Computed values

Formula & Space group & Functional & Remark & E$_{onset}$ (direct absorption, α = 1/μm) [eV] & Calculated energy difference ΔE (absorption onset minus band gap) [eV] & E$_{onset}$ (direct absorption, α = 10/μm) [eV] & Direct absorption coefficient at 589 nm [per μm] & Theoretical maximum power conversion efficiency of a 0.5 μm thick solar cell from direct absorption [%] \\
\hline
Tl$_{3}$Mn$_{2}$Cl$_{7}$ & I4/mmm & r2SCAN+U+rVV10 shifted to the HSE06 gap & - & 4.91 & 0.24 & 5.29 & 0.00 & 0.0 \\
CdI$_{2}$ & P-3m1 & r2SCAN+rVV10 shifted to the HSE06 gap & - & 3.65 & 0.46 & 3.97 & 0.00 & 0.7 \\
ZnS & P63mc & r2SCAN shifted to the HSE06 gap & - & 3.41 & 0.02 & 4.58 & 0.00 & 1.6 \\
NaMgGaF$_{6}$ & P-31c & r2SCAN shifted to the HSE06 gap & - & 8.94 & 0.10 & 9.40 & 0.00 & 0.0 \\
CsNF$_{6}$ & R-3m & r2SCAN shifted to the HSE06 gap & - & 4.98 & 0.44 & 5.72 & 0.00 & 0.0 \\
Cs$_{2}$Cu$_{3}$TiF$_{12}$ & P2$_{1}$/c & r2SCAN shifted to the HSE06 gap & - & 5.21 & 0.29 & 5.82 & 0.00 & 0.0 \\
NaAlUO5 & C2/c & r2SCAN shifted to the HSE06 gap+SOC & - & 3.65 & 0.08 & 4.55 & 0.00 & 0.7 \\
TbBiI$_{6}$ & C2 & r2SCAN+rVV10 shifted to the HSE06 gap & 4f levels left out & 3.68 & 0.20 & 3.75 & 0.00 & 0.6 \\
Rb4Ca3H10 & I4/mmm & r2SCAN shifted to the HSE06 gap & - & 4.31 & 0.01 & 4.70 & 0.00 & 0.0 \\
TaO$_{2}$(OH) & P1 & r2SCAN shifted to the HSE06 gap & - & 4.65 & 0.35 & 5.16 & 0.00 & 0.0 \\
RbBiBe$_{2}$Cl$_{8}$ & R-3 & r2SCAN+rVV10 shifted to the HSE06 gap & - & 4.59 & 0.05 & 4.63 & 0.00 & 0.0 \\
C$_{10}$H$_{14}$NO$_{5}$P & P2$_{1}$ & r2SCAN+rVV10 shifted to the HSE06 gap & - & 5.16 & 0.53 & 5.52 & 0.00 & 0.0 \\